We ran PBE0@PBE on rutile SnO2 (space group P42/mnm) and found that its calculated band gap is 3.4 eV. As measured, it has a band gap of 3.7 eV (n-type).
When Ga6P5As (space group P3m1) is calculated with GGA-PBE, the calculated band gap is 0.9 eV.
When Ga2 In1 O6 Sc1 (space group No. 146) ([11̄00] axis strained by +2%, remaining dimensions unchanged) is calculated with LDA, the calculated band gap is 2.5 eV.
We ran LDA on ordered HfSn₀.₂₅Ge₀.₂₅Si₀.₅O₄ (space group No. 115) and found that its calculated band gap is 3.6 eV.
When STO (space group No. 38) is calculated with B3LYP, the calculated band gap is 3.9 eV. Experimentally, SrTiO3 (Pm-3m) has a band gap of 3.2 eV (298 K).
When ordered SnGe₀.₅Si₁.₅N₄ (space group No. 6) (-2.4% strain applied along the [001] axis) is calculated with HSE06@PBE, the calculated band gap is 3.2 eV.
When HfSiC2 (space group P3m1) (on the lattice of TiSiC2) is calculated with GGA-PBE, the calculated band gap is 0.8 eV.
We ran GW (G0W0@PBE) on cubic calcium titanium oxide and found that its calculated band gap is 3.4 eV. Experimentally, CaTiO3 (perovskite) has a band gap of 3.5 eV (approximate value).
We ran r2SCAN0 on Mg2SnGeO6 (space group R3) and found that its calculated band gap is 6.1 eV.
We ran GGA-PBE on ScGaAl2N4 (space group P4/mmm) and found that its calculated band gap is 0.8 eV.
We ran r2SCAN0 on CaMg3H8 (space group Immm) and found that its calculated band gap is 4.9 eV.
When a nanosheet of Bi1 Ge2 Sb3 Te8 (biaxially strained in plane by +2.25%) is calculated with PBE0@PBE, the calculated band gap is 1.0 eV.